DFT results

1. initially bare TiN(100), then modified (N replaced by 3 Cl: 2.8 per nm²), recoil ejection of TiCl4 from the surface, kick along the outward normal to the group TiCl4 as a whole with ligands that it shared with its neighbours, which has 1 Ti-N and 4 Cl-Ti bonds to the surface and whose Ti lies 0.48 Å below the highest atom, 0.71 nm² cell at 0 K, one trajectory after a recoil of 8.415 eV: r²SCAN molecular dynamics max atomic displacement (slab atoms, at the time of TiCl4 escape) 1.50 angstrom
2. 2×1-reconstructed (100) face of germanium with one hydrogen atom chemisorbed on every dimer atom, band of the symmetric Hf-N stretch of N bonded to two C and Hf (mixed with the rock of CH3 bonded to N; symmetric N-C stretch of CH3 bonded to N; one mode per cell) at the reacting site after the step Ge-H* + Hf(NMe2)4 → Ge-Hf(NMe2)3* + HNMe2, A_cell = 1.3 nm²: rev-vdW-DF2 (remark: the product may have lower forms) harmonic frequency 526 cm⁻¹